SiO2/Si(111) interface (model 2), Si dangling bond (backed by three Si, a centre of the Pb family) near the interface, 1.1 Å into the Si from interface 2; HISS (remark: one site in one model; shallow levels aren't counted); most stable defect charge state with the Fermi energy at the top of the silicon valence band 1 e; thermodynamically stable charge state for EF at the Si CBM -1 e